IrPdGe₂ [#31] / PET-OMAD-S (machine-learned potential) / atomic volume: 15.5 Å^3/atom
ordered Mg₀.₄Zn₀.₆S₀.₂Se₀.₈ [#8] / PBEsol / atomic volume: 23.1 Å^3/atom